missing O atom with S added, near the boundary of amorphous Al2O3 on amorphous InGaZnO4, distance from interface 2 into the amorphous InGaZnO4: 0.7 Å by r²SCAN (remark: one site in one model; a lower structure may be missing; includes a wider rearrangement of the stack; an unsure charge correction; not checked against measurements) => passivation reaction energy (negative if exothermic) exchanging atoms with orthorhombic S8 (Fermi level at mid-gap of amorphous InGaZnO4) -0.39 eV, energy change on passivating with H2S and liberating H2 (negative if exothermic), E_F at mid-gap of amorphous InGaZnO4 -0.11 eV
oxygen-vacancy–sulfur complex near the amorphous SiO2/amorphous InGaZnO4 interface (model no. 2), distance from interface 1 into the amorphous SiO2: 5.7 Å by HSE06 (remark: one site in one model; not checked against measurements) => passivation reaction energy (negative if exothermic) exchanging atoms with orthorhombic S8 (Fermi level at mid-gap of amorphous InGaZnO4) -0.02 eV, energy change on passivating with H2S and liberating H2 (negative if exothermic), E_F at mid-gap of amorphous InGaZnO4 0.41 eV